Simulation summary

At the r2SCAN+rVV10 level, NaMo3Se3 [P6_3/mmc] shows a calculated energy band gap of 0.00 eV.

At the r2SCAN+rVV10 level, LiMgBN2 [I-4m2] shows a calculated energy band gap of 2.88 eV.

According to HSE06, Ta2WMo2O14 [P-1] has a calculated energy band gap of 3.48 eV.

At the HSE06 level, Hf7TeO16 [Pc] shows a calculated energy band gap of 4.50 eV.

When Ag2HgSnS4 (Pmn21) is measured, the band gap is 1.32 eV (wurtzite-stannite). According to HSE06, wurtzite-stannite Ag2HgSnS4 has a calculated energy band gap of 1.03 eV.

According to HSE06, Sr3AlO4F [I4/mcm] has a calculated energy band gap of 5.91 eV.

At the HSE06 level, AcBi12Sc11O36 [P1] shows a calculated energy band gap of 3.48 eV.

At the r²SCAN level, La4Zn2TaVO12 [P-1] shows a calculated energy band gap of 0.95 eV.

According to HSE06, LiBaN [P4_2/mmc] has a calculated energy band gap of 0.30 eV.

At the r2SCAN+U level, Li2ZnFe2(AsO3)2(OH)2 [C2/m] shows a calculated energy band gap of 2.86 eV.

At the HSEsol level, TlAg15Mg8Ge8Se32 [P2] shows a calculated energy band gap of 1.27 eV.

According to HSE06, YAlBr6 [P-1] has a calculated energy band gap of 3.96 eV.

According to HSE06, KNaIn2F6 [Pc] has a calculated energy band gap of 4.58 eV.

At the HSE06 level, BeGa2P2Se [Pmn21] shows a calculated energy band gap of 2.35 eV.

According to r2SCAN+rVV10, NaNO3 [P21/m] has a calculated energy band gap of 3.31 eV.

According to r²SCAN, BaCd4Al12Te3Se6S12 [Fmm2] has a calculated energy band gap of 2.17 eV.